Calculated properties

Calculations on cubic TaNiGa intermetallic (F-43m) with r²SCAN yield a calculated least direct gap with spin-orbit coupling of 0.37 eV.
Calculations on CdBeTe2 (I-42d) (at 300 K) with r2SCAN+rVV10 yield a lattice thermal conductivity (a) of 6.9 W/(m K), a lattice thermal conductivity (b) of 6.9 W/(m K) and a lattice thermal conductivity (c) of 5.8 W/(m K).
With r²SCAN, we obtain for monoclinic yttrium scandium sulfide (Y3ScS6) (P21/m) (600 K) a lattice thermal conductivity of 1.8 W/(m K), an isotopically pure lattice thermal conductivity of 1.8 W/(m K), a lattice thermal conductivity in 100 nm grains of 1.5 W/(m K), a lattice thermal diffusivity of 1.0 mm²/s, an isochoric heat capacity of 1.82 MJ/(m³ K) and a heat capacity weighted anharmonic linewidth percent of frequency of 3.7.
Calculations on tetragonal hafnium iron platinum antimonide (Hf2FePtSb2) (I-42d) (300 K) with r²SCAN yield a lattice thermal conductivity of 9.7 W/(m K), an isotopically pure lattice thermal conductivity of 9.7 W/(m K), a lattice thermal conductivity in 100 nm grains of 5.4 W/(m K), a lattice thermal diffusivity of 4.9 mm²/s, an isochoric heat capacity of 1.98 MJ/(m³ K) and a heat capacity weighted anharmonic linewidth percent of frequency of 0.53.